Simulation summary

According to MACE-MPA-0 (machine-learned potential), NaAgGa$_{2}$Te$_{4}$ (space group I-4, #82) (remark: doubtful: the cell and its end members may not have kept one structure) has an alloy formation enthalpy from the I-42d parent compounds AgGaTe$_{2}$ and NaGaTe$_{2}$ of 19.82 meV atom⁻¹.